Simulation summary

According to DFT (r2SCAN), Al3Ba3Si2 (space group Cmcm, no. 63) has a rigidity modulus of 30.2 GPa, a modulus of elasticity of 72.3 GPa, a lateral contraction ratio ν of 0.20, a D_calc of 3.81 g/cm^3, a hydrostatic bulk modulus of 39.6 GPa and a universal anisotropic index of 0.15.
According to r²SCAN+rVV10, KHgI3·H2O (space group Pna21) has a rigidity modulus of 5.4 GPa, a modulus of elasticity of 14.1 GPa, a lateral contraction ratio ν of 0.32, a D_calc of 4.71 g/cm^3, a hydrostatic bulk modulus of 12.9 GPa and a universal anisotropic index of 0.31.
At the DFT (r2SCAN) level, Ga3Fe4Ti2 (space group P-3m1, no. 164) shows a rigidity modulus of 57.7 GPa, a modulus of elasticity of 150 GPa, a lateral contraction ratio ν of 0.30, a D_calc of 7.43 g/cm^3, a hydrostatic bulk modulus of 124 GPa and a universal anisotropic index of 3.0.
At the DFT (r2SCAN) level, Mo2BC (space group Cmcm, no. 63) shows a rigidity modulus of 196 GPa, a modulus of elasticity of 491 GPa, a lateral contraction ratio ν of 0.25, a D_calc of 8.63 g/cm^3, a hydrostatic bulk modulus of 333 GPa and a universal anisotropic index of 0.12. Experiment gives it a Young's modulus of 460 GPa (orthorhombic) and a density of 8.74 g/cm³ (from unit cell).